{"formula": "3C-SiC", "sg": "F-43m, no. 216", "case": "Zr on the C site (Zr_C), 1E20 defects/cm3 of charge +2, Zr shifted off its lattice site (interstitial-like, adjacent vacancy), phonon scattering by carriers not included", "xc": "HSE06 (partly with r2SCAN force constants) + T-matrix and Boltzmann transport", "remark": "the same calculation in r2SCAN missed its lab check on dopants that give free carriers; the defect's scattering is probably a little low; may not be converged in the phonon mesh; from a small supercell, whose images affect the defect strongly", "phonon thermal conductivity at room temperature with defect-induced force-constant changes but no mass difference [W m-1 K-1]": 201}
{"formula": "cubic C", "sg": "Fd-3m, no. 227", "case": "substitutional Pt atom (Pt_C), q = +2, defect density 1×10²⁰ cm⁻³, without phonon-carrier scattering", "xc": "r2SCAN + T-matrix and Boltzmann transport", "remark": "this method missed its lab check on dopants that give free carriers", "300 K lattice thermal conductivity with phonon MFPs boundary-limited to 20 nm [W m-1 K-1]": 63.5, "300 K lattice thermal conductivity with phonon MFPs boundary-limited to 100 nm [W m-1 K-1]": 177, "300 K lattice thermal conductivity with phonon MFPs boundary-limited to 1000 nm [W m-1 K-1]": 341}
{"formula": "rhombohedral ZnInGaO4", "sg": "R3m, no. 160", "case": "Be on the In site (Be_In), 1×10²⁰ cm⁻³ of off-center beryllium in the -1 charge state, ordered host model, no scattering by free electrons or holes", "xc": "r2SCAN + T-matrix and Boltzmann transport", "remark": "this method missed its lab check on dopants that give free carriers; the defect's scattering is probably a little low; the real, disordered material conducts heat much less well", "lattice thermal conductivity perpendicular to the c axis at room temperature [W m-1 K-1]": 21.9, "c-axis lattice thermal conductivity κ_L at room temperature [W m-1 K-1]": 17.6}
{"formula": "w-AlN", "case": "Mo on the Al site (Mo_Al), direction-averaged, q = +3, n_def = 1e20 cm⁻³, carrier-phonon scattering not included", "xc": "r2SCAN + T-matrix and Boltzmann transport", "remark": "this method missed its lab check on dopants that give free carriers; the defect's scattering is probably a little low", "phonon thermal conductivity at room temperature with defect-induced force-constant changes but no mass difference [W m-1 K-1]": 204}
{"formula": "wurtzite GaN", "case": "Cl on the N site (Cl_N), q = +2, without phonon-carrier scattering, orientational average", "xc": "HSE06 (partly with r2SCAN force constants) + T-matrix and Boltzmann transport", "remark": "the same calculation in r2SCAN missed its lab check on dopants that give free carriers; the defect's scattering is probably a little low", "k_L (300 K, defect conc. 1e17 cm⁻³) [W m-1 K-1]": 238, "κ_lat(300 K) at a defect concentration of 1×10¹⁸ cm⁻³ [W m-1 K-1]": 235, "300 K lattice thermal conductivity at a defect density of 1E19 cm-3 [W m-1 K-1]": 207, "300 K lattice thermal conductivity at a defect density of 1E20 cm-3 [W m-1 K-1]": 123, "k_L (300 K, defect conc. 1e21 cm⁻³) [W m-1 K-1]": 52.2}